[PBEsol] NaLaTi2O6 in P4/mmm, No. 123, shear strain of +1.12% between the [110] and [001] directions (remark: doubtful): hole conductivity effective mass (directional harmonic mean) = 1.219 m_0
[vdW-DF-cx] SnO2 in I4/m, No. 87, uniaxially strained by -1.6% along [001] (remark: doubtful): hole conductivity effective mass (directional harmonic mean) = 8.297 m_0
[optB88-vdW] Cd2SSe in P3m1, No. 156, ε_biax = +1% in the (0001) plane (remark: doubtful: the differences between the cells may be largely numerical noise or rounding): hole conductivity effective mass (directional harmonic mean) = 0.224 m_0
[PBE] KNaTiO3 in C2/c, No. 15, +3% axial strain along [010] at fixed cross-section (remark: doubtful): hole conductivity effective mass (directional harmonic mean) = 2.696 m_0
[r2SCAN] Pb3ZrTi2O9 in Pm, -0.5% uniaxial strain along [010] (remark: doubtful): hole conductivity effective mass (directional harmonic mean) = 0.563 m_0
[LDA] Ge2SeTe, two-dimensional crystal, +1% in-plane uniaxial strain perpendicular to the shortest lattice vector: hole conductivity effective mass (directional harmonic mean) = 0.186 m_0
[WC] Al3PAs2 in I-4m2, No. 119: hole conductivity effective mass (directional harmonic mean) = 0.261 m_0
[PBEsol] Si8CGe7 in C2, No. 5, (001) biaxial strain, ε_∥ = +1.5%, ε_⊥ = 0 (remark: doubtful: the gap is so narrow that the bands may be inverted): hole conductivity effective mass (directional harmonic mean) = 0.179 m_0
[vdW-DF-C09] Mg2GeO2Se2 in Cm, No. 8: hole conductivity effective mass (directional harmonic mean) = 1.234 m_0
[PBEsol] Na2TaNbO6 in P4/mmm, No. 123 (remark: doubtful): hole conductivity effective mass (directional harmonic mean) = 1.645 m_0
[PBE] CsKBr2 in P-3m1, No. 164: hole conductivity effective mass (directional harmonic mean) = 1.613 m_0
[r2SCAN] Zr2S3Se in P3m1, No. 156: hole conductivity effective mass (directional harmonic mean) = 0.331 m_0
[PBE+U] perovskite KNiF3, uniaxially strained by -1.2% along [110] (remark: doubtful): hole conductivity effective mass (directional harmonic mean) = 6.180 m_0
[PBEsol] SnSi5C6 in C2, No. 5, pressure: 10 GPa: hole conductivity effective mass (directional harmonic mean) = 0.539 m_0
[revTPSS] CaMgOS in R3m: hole conductivity effective mass (directional harmonic mean) = 0.591 m_0
[LDA] SnSiO4 in P2, at 3 GPa: hole conductivity effective mass (directional harmonic mean) = 2.249 m_0
[r2SCAN+rVV10] Pb4S2SeTe in Pm, +1.5% biaxial strain in the (100) plane: hole conductivity effective mass (directional harmonic mean) = 0.346 m_0, elastic strain energy = 2.564 meV atom⁻¹, average in-plane stress (tensile positive) = 0.920 GPa
[PBEsol] Cr2GeO4F2 in Pnma (remark: not the ground state; doubtful): hole conductivity effective mass (directional harmonic mean) = 5.255 m_0
[RPBE+D3] PbSiCl6 in C2, No. 5: hole conductivity effective mass (directional harmonic mean) = 2.406 m_0
[r2SCAN] α-cristobalite SiO2 in P41212, No. 92: hole conductivity effective mass (directional harmonic mean) = 1.797 m_0
[PBE] ScAl3O6 in R3 (remark: doubtful): hole conductivity effective mass (directional harmonic mean) = 1.044 m_0
[rSCAN] CsTlCl3 in Fm-3m, -1% uniaxial strain along [110] (remark: doubtful): hole conductivity effective mass (directional harmonic mean) = 0.611 m_0
[GLLB-SC] TiSnO4 in Pnc2, No. 30 (remark: doubtful): hole conductivity effective mass (directional harmonic mean) = 3.411 m_0
[PBEsol] Sr2BN2I in R-3m, No. 166 (remark: doubtful): hole conductivity effective mass (directional harmonic mean) = 3.030 m_0
[PBE] SiGe in C2/c, No. 15, pressure: 2 GPa: hole conductivity effective mass (directional harmonic mean) = 0.148 m_0
[LDA] Rb2SBr3I3 in R3m, No. 160, shear strain of +4.5% between the [0001] and [1-100] directions (remark: doubtful): hole conductivity effective mass (directional harmonic mean) = 0.732 m_0
[PBE] Sr2ZnS3 in Pnma, No. 62, ε_biax = -2.4% in the (001) plane: hole conductivity effective mass (directional harmonic mean) = 0.635 m_0, elastic strain energy = 8.682 meV atom⁻¹, average in-plane stress (tensile positive) = -2.380 GPa
[PBE] YScAl2O6 in P-3m1, No. 164, ε_biax = +1% in the (10-10) plane: hole conductivity effective mass (directional harmonic mean) = 1.224 m_0, elastic strain energy = 1.871 meV atom⁻¹, average in-plane stress (tensile positive) = 2.844 GPa
[PBE] Al3As2Sb in I-4m2, No. 119, uniaxially strained by +0.75% along [001]: hole conductivity effective mass (directional harmonic mean) = 0.196 m_0, elastic strain energy = 0.272 meV atom⁻¹, longitudinal stress in uniaxial tension (+) or compression (−) = 0.486 GPa
[PBEsol] Li2BaSrBr6 in P4/mmm, No. 123: hole conductivity effective mass (directional harmonic mean) = 0.723 m_0
[PBE] TiPtS4 in P2/m, No. 10: hole conductivity effective mass (directional harmonic mean) = 0.523 m_0
[r2SCAN] CsLuS2 in R-3m, No. 166: hole conductivity effective mass (directional harmonic mean) = 0.557 m_0